According to r²SCAN, static, by perturbation theory, AgGeBr₃ (space group P1) has a static powder SHG coefficient of 12.86 pm/V and a max. static d_eff (all polarizations parallel) of 28.48 pm/V.